DFT results

Within DFT (PBEsol), NbVSe$_5$ (space group P4/nmm) is found to have a ΔH$_f$ of -0.31 eV/atom.

Within DFT (PBEsol), Mg$_3$TaAu$_4$ (space group P4/mmm) is found to have an electronic density of states near the Fermi level (within about 0.2 eV) of 0.386 states/eV per atom, a Voigt–Reuss–Hill shear modulus of 42.72 GPa, a Hill Young's modulus E$_H$ of 114.0 GPa, a C11 of 151.9 GPa, a C12 of 90.79 GPa and a C13 of 103.5 GPa.

Within DFT (PBEsol), Co5Al7 (space group Amm2) (+1.5% shear strain between [100] and [010]) is found to have an electronic density of states near the Fermi level (within about 0.4 eV) of 0.820 states/eV per atom, a spin polarization ratio near the Fermi energy of -10.44 %, a maximum local spin moment of 0.295 Bohr magnetons, a strain energy of 0.951 meV/atom and a shear stress component of 1.626 GPa.

double perovskite Ba$_2$YSbO$_6$ was studied in r2SCAN meta-GGA, where its ΔH$_f$ equals -3.02 eV/atom.

Fr$_2$AsOF$_5$ (space group I4mm) (uniaxial [110] strain of -0.8%) was studied in DFT-LDA, where its calculated direct band gap equals 3.316 eV.

Within DFT (PBEsol), InGa3P2Sb2 (space group Cc) is found to have a volume per atom of 25.5 Å³ per atom.

Within r²SCAN+rVV10, PtZr$_2$S$_3$Se$_3$ (space group R3) (remark: doubtful) is found to have an effective mass of electrons of 1.12 mₑ.

MoCrGaC (space group P-3m1) was studied in PBEsol+DMFT, where its calculated VBM–CBM gap equals 0.00 eV.